[transition-state theory on rev-vdW-DF2//r²SCAN+rVV10] 1 ML H(fcc)/Co(0001), reaction MoO2Cl2 → MoOCl2* + O*, surface cell area 0.84 nm², p = 10 Pa (remark: this method missed its lab check on sticking probabilities; another reaction may be faster; from a constrained structure, not a true saddle; with estimated vibrations): log10 of the first-order rate constant for reaction of the adsorbed species, in s⁻¹, at 250 °C = -12.5
[r²SCAN+rVV10] clean Cu(111), reaction [C2H2N3]* + Ru(tmm)(CO)3 → [C2H2N3]Ru(tmm)(CO)2* + CO (Ru(tmm)(CO)3 = tricarbonyl(trimethylenemethane)ruthenium) at a full inhibitor layer of 1,2,4-triazole (bound by triazole → C2H2N3* + ½ H2; 5.4 per nm²), surface cell area 1.48 nm² (remark: an unconfirmed saddle): Bader partial charge on the reacting N atom in the transition-state structure = -1.26 e, Bader partial charge on the reacting Ru atom in the transition-state structure = 0.97 e, Bader partial charge on the reacting C atom in the transition-state structure = 1.11 e
[r²SCAN+rVV10] non-crystalline SiO2 with 4.1 surface OH groups per square nanometer, reaction [C2H3O2]* + RuCpEt(CO)2 → [C2H3O2]Ru(C5H5)Et(CO)* + CO (RuCpEt(CO)2 = dicarbonyl(cyclopentadienyl)(ethyl)ruthenium) at a full inhibitor layer of acetic acid (bound by AcOH + OH* → C2H3O2* + H2O; 3.4 per nm²), surface cell area 1.45 nm² (remark: not checked against measurements; an unconfirmed saddle; one patch of a glass that a learned potential made; the slab has a lower form): saddle-point energy relative to the isolated reactants = 1.76 eV, activation energy Ea referenced to the adsorbed state = 2.49 eV
[HSE06-D3(BJ)//r²SCAN+rVV10] non-crystalline Ta2O5 with 4.7 surface OH groups per square nanometer, reaction O-[C5H13O2Si]* + MoCl5 → O-MoCl4* + [C5H13O2Si]Cl at a full inhibitor layer of trimethoxy(propyl)silane (bound by Si(nPr)(OMe)3 + H* → SiC5H13O2* + CH4O; 1.6 per nm²), surface cell area 1.27 nm² (remark: not checked against measurements; an unconfirmed saddle; one patch of a glass that a learned potential made; the slab has a lower form): saddle-point energy relative to the isolated reactants = 0.36 eV, activation energy Ea referenced to the adsorbed state = 1.66 eV
[r²SCAN+rVV10] non-crystalline Al2O3 with 7.2 surface OH groups per square nanometer, MoCl5 adsorbed on a full inhibitor layer of FC6H4NH2 (bound by FC6H4NH2 + OH* → C6H5NF* + H2O; 3.6 per nm²), surface cell area 1.11 nm² (remark: one patch of a glass that a learned potential made; the adsorbed precursor is ionized, so this holds only at about one per cell; the slab has a lower form): minimum Cl(molecule)–H(inhibitor) distance = 2.48 Å, closest approach of the molecule's Cl to any surface H atom = 2.31 Å, Mo height of the precursor above the pristine layer's top heavy atom = -2.9 Å, adsorbate net charge from Bader analysis = -0.83 e
[transition-state theory on optB88-vdW//r²SCAN+rVV10] amorphous WO3 with a surface OH density of 4.1 per nm², a proxy for native tungsten oxide, with the product of O-H* + MoOF4 → O-MoOF3* + HF in place, reaction MoOF3* + H2 → MoHF3(OH)*, surface cell area 1.46 nm², p = 10 Pa (remark: not checked against measurements; from a constrained structure, not a true saddle; one patch of a glass that a learned potential made; the precursor's own reaction is doubtful; with estimated vibrations): log10 of the first-order rate constant for reaction of the adsorbed species, in s⁻¹, at 250 °C = -9.7
[r²SCAN+rVV10] hydroxylated rutile SnO2(110) with terminal and bridging OH at 4.7 and 4.7 per nm² respectively, reaction O-H* + Ru(EtCp)2 → O-Ru(EtCp)* + EtCpH (Ru(EtCp)2 = bis(ethylcyclopentadienyl)ruthenium) at a full inhibitor layer of (dimethylamino)trimethylsilane (bound by SiMe3(NMe2) + H* → SiC3H9* + C2H7N; 2.3 per nm²), less one molecule per cell,, surface cell area 1.29 nm² (remark: not checked against measurements; sensitive to the slab's thickness): energy of the adsorbed products relative to the separated reactants = 0.55 eV, net reaction energy with reactants and products at infinite separation = 2.13 eV
[r²SCAN+rVV10] clean W(110), reaction MoO2Cl2 → MoO2Cl* + Cl* at a full inhibitor layer of butanethiol (bound by BuSH → C4H9S* + ½ H2; 6.1 per nm²), surface cell area 1.48 nm² (remark: not checked against measurements; the inhibitors move aside, over an unknown barrier): energy of the adsorbed products relative to the separated reactants = -1.21 eV
[ωB97M-V//r²SCAN+rVV10] amorphous Si3N4 with 4.3 NH2 and 4.3 NH per nm², reaction [C8H18O3P]* + Ru(tmm)(CO)3 → [C8H18O3P]Ru(tmm)(CO)2* + CO (Ru(tmm)(CO)3 = tricarbonyl(trimethylenemethane)ruthenium) at a full inhibitor layer of octylphosphonic acid (bound by OctPO3H2 + NH2* → PC8H18O3* + NH3; 4.3 per nm²), less one molecule per cell,, 1.16 nm² cell (remark: not checked against measurements; a lower path may exist; a structure isn't fully relaxed; energies may be too low, as the slab itself rearranged; from a constrained structure, not a true saddle; its edge-sharing tetrahedra may be unusually reactive; one patch of a glass that a learned potential made; the reference layer relaxed to a lower form; the slab has a lower form): saddle-point energy relative to the isolated reactants = 4.16 eV, activation energy Ea referenced to the adsorbed state = 4.94 eV
[r²SCAN+rVV10] hydroxylated m-ZrO2(-111) with 4.5 bridging OH/nm², reaction MoCl5 → MoCl4* + Cl* at a full inhibitor layer of butanal (bound by butanal + H* → C4H9O*; 3.0 per nm²), less one molecule per cell,, surface cell area 1.33 nm² (remark: an unconfirmed saddle): TS bond length of the reacting Mo–O pair = 1.70 Å, TS bond length of the reacting Cl–Zr pair = 2.60 Å, TS bond length of the reacting Mo–Cl pair = 3.71 Å
[transition-state theory on optB88-vdW//r²SCAN+rVV10] hydroxylated monoclinic HfO2(-111) slab with a terminal OH density of 2.3 nm⁻² and a bridging OH density of 2.3 nm⁻², butanethiol adsorbed, surface cell area 1.31 nm², p = 10 Pa (remark: not checked against measurements): lg θeq for molecular adsorption at 250 °C, with no reactions considered = -2.5
[rev-vdW-DF2//r²SCAN+rVV10] bare WC(0001) with W termination, MoO2Cl2 adsorbed on a full inhibitor layer of (dimethylamino)trimethylsilane (bound by SiMe3(NMe2) → SiC4H12N* + CH3*; 1.1 per nm²), surface cell area 0.88 nm² (remark: not checked against measurements): non-dissociative adsorption energy (negative if bound) = -3.52 eV
[r²SCAN+rVV10] clean Mo(110), reaction CH3O3S* → CH3O2S* + O* at a full inhibitor layer of methanesulfonic acid (bound by MeSO3H → CH3SO3* + ½ H2; 5.9 per nm²), surface cell area 1.54 nm² (remark: this method missed its lab check on layers' densities and losses): kinetic barrier = 1.44 eV
[transition-state theory on rev-vdW-DF2//r²SCAN+rVV10] bare Ru(0001), reaction RuO4 → RuO3* + O* at a full inhibitor layer of acetic acid (bound by AcOH → C2H3O2* + ½ H2; 7.6 per nm²), 1.57 nm² cell, gas at 10 Pa (remark: not checked against measurements; each molecule is taken to wait as the bound ion; from a constrained structure, not a true saddle; the adsorbed precursor is ionized, so this holds only at about one per cell; the inhibitors move aside, over an unknown barrier; the top may be a constrained point on the way into the layer; with estimated vibrations): log10 of the first-order rate constant for reaction of the adsorbed species, in s⁻¹, at 250 °C = -2.7
[transition-state theory on optB88-vdW//r²SCAN+rVV10] clean (110)-oriented RuO2 surface, HfCl4 adsorbed, surface cell area 1.18 nm², p = 10 Pa (remark: not checked against measurements; its electronic state is in doubt; r2SCAN+rVV10's magnetism here may be an artefact): lg θeq for molecular adsorption at 250 °C, with no reactions considered = 0.0
[r²SCAN+rVV10] clean (100)-oriented TiN surface, reaction [C2H6N]* + Mo(cht)(CO)3 → [C2H6N]Mo(cht)(CO)2* + CO (Mo(cht)(CO)3 = tricarbonyl(cycloheptatriene)molybdenum) at a full inhibitor layer of bis(dimethylamino)dimethylsilane (bound by SiMe2(NMe2)2 → SiC4H12N* + C2H6N*; 1.1 per nm²), less one molecule per cell,, surface cell area 1.78 nm² (remark: not checked against measurements; a spectator ligand has slipped on or left its metal; an unconfirmed saddle; other bonds change too): saddle-point energy relative to the isolated reactants = 0.77 eV, activation energy Ea referenced to the adsorbed state = 2.94 eV
[r²SCAN+rVV10] bare CoSi2(111) slab with a Si-Co-Si top trilayer, reaction Hf(NMe2)4 → C8H23HfN4* + H* (by C-H scission; Hf(NMe2)4 = tetrakis(dimethylamido)hafnium) at a full inhibitor layer of butanethiol (bound by BuSH → C4H9S* + H*; 3.6 per nm²), less one molecule per cell,, surface cell area 1.10 nm² (remark: not checked against measurements; other bonds change too): energy of the adsorbed products relative to the separated reactants = -0.47 eV
[transition-state theory on optB88-vdW//r²SCAN+rVV10] bare NiSi(010), in the setting Pnma, whose b is the shortest axis, reaction MoCl5 → MoCl4* + Cl* at a full inhibitor layer of butanethiol (bound by BuSH → C4H9S* + H*; 4.4 per nm²), less one molecule per cell,, 1.13 nm² cell, gas at 10 Pa (remark: not checked against measurements; an unconfirmed saddle; the product can fall back, so it assumes a further step that takes 1 s; the reference layer relaxed to a lower form; the slab has a lower form; with estimated vibrations): common logarithm of the net per-site reaction rate in s⁻¹ at 250 °C, competition from other reactions ignored = -1.2, common logarithm of the net per-site reaction rate in s⁻¹ at 400 °C, competition from other reactions ignored = -2.4, common logarithm of the net per-site reaction rate in s⁻¹ at 550 °C, competition from other reactions ignored = -4.5
[r²SCAN+rVV10] clean Rh(111), reaction Ru(tmm)(CO)3 → C7H5O3Ru* + H* (by C-H scission; Ru(tmm)(CO)3 = tricarbonyl(trimethylenemethane)ruthenium) at a full inhibitor layer of (dimethylamino)trimethylsilane (bound by SiMe3(NMe2) → SiC5H14N* + ½ H2; 2.0 per nm²), less one molecule per cell,, surface cell area 0.99 nm² (remark: r2SCAN+rVV10's magnetism here may be an artefact): Bader partial charge on the reacting Rh atom in the transition-state structure = 0.06 e, Bader partial charge on the reacting C atom in the transition-state structure = -0.23 e, Bader partial charge on the reacting H atom in the transition-state structure = 0.02 e
[transition-state theory on HSE06-D3(BJ)//r²SCAN+rVV10] OH/H-terminated Si(100)-(2×1) (one of each per dimer, all OH on the same side of the dimer row), reaction O-H* + HfCp(NMe2)3 → O-Hf(C5H5)(NMe2)2* + HNMe2 (HfCp(NMe2)3 = (cyclopentadienyl)tris(dimethylamido)hafnium), surface cell area 1.18 nm², p = 10 Pa (remark: r2SCAN+rVV10 missed its lab check on sticking probabilities): log10 of the backward rate constant (s⁻¹) at 250 °C = 7.4, log10 γ (γ = reaction probability per collision) at 250 °C = 0.0
[r²SCAN+rVV10] Si0.5Ge0.5(100)-(2×1):H (1 H per dimer atom), reaction Si-H* + Hf(NEtMe)4 → Si-Hf(NEtMe)3* + HNEtMe (Hf(NEtMe)4 = tetrakis(ethylmethylamido)hafnium), surface cell area 1.22 nm² (remark: one random arrangement of the alloy): Hf–Si bond length of the newly formed bond in the product = 2.80 Å
[transition-state theory on optB88-vdW//r²SCAN+rVV10] wurtzite CoO(0001) with 5.7 bridging OH per nm² (a model of cobalt's native oxide), reaction O-H* + HfCp(NMe2)3 → O-Hf(C5H5)(NMe2)2* + HNMe2 (HfCp(NMe2)3 = (cyclopentadienyl)tris(dimethylamido)hafnium), 1.40 nm² cell, gas at 10 Pa (remark: r2SCAN+rVV10 missed its lab check on sticking probabilities; an upper limit; includes a rearrangement of the surface; no saddle was found; this method nearly closes the oxide's gap): common logarithm of the net per-site reaction rate in s⁻¹ at 150 °C, competition from other reactions ignored = 4.1, common logarithm of the net per-site reaction rate in s⁻¹ at 250 °C, competition from other reactions ignored = 4.1, common logarithm of the net per-site reaction rate in s⁻¹ at 350 °C, competition from other reactions ignored = 4.0, common logarithm of the net per-site reaction rate in s⁻¹ at 450 °C, competition from other reactions ignored = 4.0
[r²SCAN+rVV10] a-MoO3 surface (4.1 OH nm⁻²) representing the native oxide of molybdenum, H2O adsorbed on a full inhibitor layer of bis(dimethylamino)dimethylsilane (bound by SiMe2(NMe2)2 + H* → SiC4H12N* + C2H7N; 2.0 per nm²), surface cell area 1.46 nm² (remark: one patch of a glass that a learned potential made): closest approach of the molecule's O to any surface Mo atom = 2.36 Å, closest approach of the molecule's H to any surface O atom = 1.86 Å, adsorbate net charge from Bader analysis = 0.04 e